First-principles data

Ta$_4$Fe$_4$Bi$_3$Sb [#215] | DFT (r2SCAN) | volume 18.1 Å³ per atom
Ta$_2$TiC$_3$ [#164] | DFT (PBE) | volume 10.9 Å³ per atom
Ga3NAs2 [Imm2] | MACE-MPA-0 (machine-learned potential) | volume 19.3 Å³ per atom
Ga$_2$AlAs$_2$Sb [#31] | SevenNet-l3i5 (machine-learned potential) | volume 25.7 Å³ per atom
CrFe2 [P-3m1] | PET-OMat-S (machine-learned potential) | volume 11.4 Å³ per atom
ordered InAs$_{0.5}$Sb$_{0.5}$ [#160] | DFT (PBEsol) | volume 31.4 Å³ per atom
Pb2SSe [Pmm2] | MACE-MPA-0 (machine-learned potential) | volume 29.0 Å³ per atom
PtHgSn [F-43m] | DFT (PBEsol) | volume 21.9 Å³ per atom